When a surface Ir atom (bonded to 9 Ir, and to N of the adsorbate; 0.3 Å above the adsorbate-free surface's top heavy atom; one of 3 alike) beside intact adsorbed ZrCp(NMe2)3 on bare Ir(111) surface (coverage 0.98 per nm²) is calculated with r2SCAN+rVV10 (remark: at best metastable, as a reacted form is lower), the shortest bond length Ir-Ir is 2.70 Å, the longest bond length Ir-Ir is 2.85 Å and the bond length Ir-N (to the adsorbate) is 2.18 Å.